Within DFT-HSE06, N_O-Cl_O in monoclinic zirconia (charge +1, spin 1/2, on the O site with 3 Zr at a mean 2.09 Å and the O site with 3 Zr at a mean 2.09 Å, about C1 symmetry, nucleus: Zr with 5 O at 2.04 to 2.24 Å, 1 N at 2.16 Å and 1 Cl at 2.63 Å, 2.16 Å from the atom with the most spin) (remark: this charge is never the stable one; the isotropic part is numerically unsure by about 3 MHz; the isotropic part lacks core polarization) is found to have a smallest-magnitude principal value of the ⁹¹Zr hyperfine tensor of 12.4 MHz, a ⁹¹Zr hyperfine interaction tensor eigenvalue of second-largest magnitude of 14.2 MHz and a ⁹¹Zr principal hyperfine coupling constant of largest magnitude of 15.2 MHz.